{"formula": "amorphous SiO2 surface with an OH density of 4.1 nm⁻²", "case": "reaction MoF6 → MoF5* + F* at a full inhibitor layer of bis(dimethylamino)dimethylsilane (bound by SiMe2(NMe2)2 + H* → SiC4H12N* + C2H7N; 2.1 per nm²), less one molecule per cell,, 1.45 nm² periodic slab model", "xc": "optB88-vdW//r2SCAN+rVV10", "remark": "not checked against measurements; one patch of a glass that a learned potential made; the reference layer relaxed to a lower form; the slab has a lower form", "transition-state energy (relative to the separated reactants) [eV]": 1.08}